First-principles data

crystal  space group  system  method  remark  m_e* [m₀]
S  C2/c  +3% shear strain between [010] and [001]  rev-vdW-DF2  -  0.40
Pb4SSe2Te  C2/m, no. 12  -0.75% biaxial strain in the (001) plane  rev-vdW-DF2  doubtful: the gap is so narrow that the bands may be inverted  0.12
LiAuAl2Se4  I-42m  -  TASK  -  0.27
CO2  Pbcn  at 4 GPa  HISS  -  0.77
HfSi5N8  F-43m, no. 216  -  LDA (VWN)  -  0.50
magnesium gallium selenide (MgGa2Se4)  P-42m, no. 111  on the lattice of MgIn2Se4  MS-B86bl  -  0.17
Li10SiP2Se12  P42mc  +1% uniaxial strain along [100]  PBEsol  -  0.43
chalcopyrite CdSiAs2  -  +1% uniaxial strain along [001]  r²SCAN  -  0.08
elpasolite Cs2NaYBr6  -  -  PBEsol  -  1.19
Ba4SnBr10  I4/m  -  r²SCAN  -  1.43
Mg8SeTe7  Pmm2  +4.5% uniaxial strain along [010], other dimensions held  SCAN  -  0.21
C4H5N3O2  P1, no. 1  +1% uniaxial strain along [010]  r²SCAN  doubtful  2.89